Calculated properties

formula	space group	method	result
Ta<sub>2</sub>Ge	I4/mcm	hybrid DFT (HSE06)	volume 16.7 Å³/atom
CrRu<sub>2</sub>MgZn	Pmmn	DFT-PBEsol	density of states within about 0.4 eV of the Fermi level 0.782 states/eV per atom
Ti<sub>2</sub>Fe<sub>2</sub>In	P4/mbm	PET-OMat-S (machine-learned potential)	shear modulus (Hill average) 51.10 GPa; Young's modulus (Hill average) 134.8 GPa; elastic constant C11 194.5 GPa; elastic constant C12 101.3 GPa; elastic constant C13 97.89 GPa; elastic constant C33 145.1 GPa
Al5AsSe4	Immm	hybrid DFT (HSE06)	density of states within about 0.2 eV of the Fermi level 0.281 states/eV per atom